Computed values

largely disordered RuSc on amorphous ZrO2 with 2 O/nm² between them was studied in DFT (r2SCAN) (remark: a learned potential made the glass; this method failed its lab check), where its metal gate effective work function equals 3.539 eV. Within DFT (r2SCAN), a crystalline Au₃Pd/a-HfO₂ gate stack, with 7 interfacial O atoms per nm² (remark: a learned potential made the glass; this method failed its lab check) is found to have a metal gate effective work function of 6.773 eV. a largely disordered NiTa/a-Al₂O₃ gate stack, with 2 interfacial O atoms per nm² was studied in DFT (r2SCAN) (remark: a learned potential made the glass; this method failed its lab check), where its metal gate effective work function equals 3.831 eV. a crystalline Cu₃Ni/a-Al₂O₃ gate stack, with 7 interfacial O atoms per nm² was studied in DFT (r2SCAN) (remark: a learned potential made the glass; this method failed its lab check), where its metal gate effective work function equals 6.461 eV.